{"compound": "Mo(110) (clean surface)", "system": "surface Mo atom (bonded to H and 10 Mo, and to Si of the adsorbate; 0.1 Å above the adsorbate-free surface's top heavy atom; one of 3 alike) beside reacted SiH3(NiPr2) (split into C6H16NSi (on Mo) and H (on Mo)), areal coverage of 0.89 per square nanometer", "method": "r²SCAN+rVV10", "remark": "other products may be lower", "d(Mo–H) [Å]": 1.84, "shortest Mo-Mo bond distance [Å]": 2.68, "longest Mo–Mo bond length [Å]": 3.21, "Mo(surface)-Si(adsorbate) bond distance [Å]": 2.52}